Computed values

1. (101)-oriented orthorhombic YFeB2 surface (Pnma, #62): DFT-r2SCAN surface energy 1.62 J m⁻²
2. (010)-oriented orthorhombic silicon monoselenide surface (Cmc21, #36): r²SCAN+D4 surface energy 0.23 J m⁻²
3. (100)-oriented monoclinic FeCr2Te4 surface (C2/m, #12): DFT-r2SCAN surface energy 0.36 J m⁻²
4. downeyite (selenium dioxide), (201) surface: DFT-r2SCAN surface energy 0.24 J m⁻²
5. RbFe3Te3 (P21/m), (10-1) surface: DFT-r2SCAN surface energy 0.19 J m⁻²
6. (0001)-oriented rhombohedral HfTi2Nb6Mo surface (R-3m, #166): DFT-r2SCAN surface energy 2.25 J m⁻²
7. (101)-oriented monoclinic Ni2V8O15 surface (C2/c, #15): DFT-r2SCAN surface energy 1.34 J m⁻²
8. (10-14)-oriented rhombohedral CaCdO2 surface (R-3m, #166): DFT-r2SCAN surface energy 0.76 J m⁻²
9. (10-15)-oriented trigonal Y7Cu2P3S5 surface (P3m1, #156): DFT-r2SCAN surface energy 0.73 J m⁻²
10. TlPb2LaSnSe5 (R3m), (10-17) surface: DFT-r2SCAN surface energy 0.34 J m⁻²
11. (10-11)-oriented rhombohedral CsTl3Sn4S6 surface (R3, #146): r²SCAN+rVV10 (remark: perhaps lowered by a distortion) surface energy 0.27 J m⁻²
12. YHF2 (Fm-3m), (110) surface: DFT-r2SCAN (remark: perhaps lowered by a distortion) surface energy 0.74 J m⁻²
13. (101)-oriented monoclinic tricalcium tungstate surface (P21/c, #14): r²SCAN+U (remark: perhaps lowered by a distortion) surface energy 1.15 J m⁻²
14. (11-23)-oriented rhombohedral LiGa3SnP4 surface (R3m, #160): r²SCAN+rVV10 surface energy 0.96 J m⁻²
15. (103)-oriented tetragonal InRhS3 surface (I41/amd, #141): DFT-r2SCAN surface energy 0.69 J m⁻²
16. (100)-oriented tetragonal AlTiNbO6 surface (P42nm, #102): DFT-r2SCAN surface energy 1.11 J m⁻²
17. (112)-oriented tetragonal Cu4SiS5 surface (I-4, #82): DFT-r2SCAN surface energy 0.58 J m⁻²
18. (021)-oriented orthorhombic TlBaCu4Se4 surface (Cmmm, #65): DFT-r2SCAN surface energy 0.41 J m⁻²
19. (021)-oriented α-PbO2-type zinc fluoride surface: DFT-r2SCAN surface energy 0.66 J m⁻²
20. (11-23)-oriented hexagonal KBeAs surface (P63/mmc, #194): r²SCAN+rVV10 surface energy 0.68 J m⁻²
21. (104)-oriented tetragonal MoTc2Si surface (P4/mmm, #123): DFT-PBEsol surface energy 2.48 J m⁻²
22. (201)-oriented monoclinic ordered Ga0.5Al0.5P surface (Cm, #8): DFT-r2SCAN (remark: may be polar) surface energy 0.91 J m⁻²
23. Mn6Co5Ge (Cmmm), (100) surface: DFT-r2SCAN surface energy 2.17 J m⁻²
24. FePtSb5As (C2/m), (100) surface, no spin: DFT-r2SCAN surface energy 0.98 J m⁻²
25. (100)-oriented orthorhombic PbSn3O8 surface (Immm, #71): r²SCAN+rVV10 surface energy 1.31 J m⁻²
26. (101)-oriented monoclinic SrLaNb2O3N3 surface (Pm, #6): DFT-r2SCAN (remark: may be polar) surface energy 1.40 J m⁻²
27. MgNi3O7 (P-1), (1-32) surface, no spin: DFT-r2SCAN surface energy 1.31 J m⁻²
28. (031)-oriented orthorhombic Zr2O surface (Pnnm, #58): DFT-r2SCAN surface energy 1.93 J m⁻²
29. (001)-oriented orthorhombic YBeGe2 surface (Cmcm, #63): r²SCAN+rVV10 surface energy 0.71 J m⁻²
30. (107)-oriented tetragonal V2Mo3H surface (I-4m2, #119): DFT-PBEsol surface energy 3.00 J m⁻²
31. (013)-oriented orthorhombic KNaAl2Sb8 surface (Pmn21, #31): r²SCAN+rVV10 (remark: may be polar) surface energy 0.60 J m⁻²
32. (0001)-oriented trigonal NaLi2Ga9Sn3P12 surface (P3m1, #156): r²SCAN+rVV10 (remark: may be polar) surface energy 0.86 J m⁻²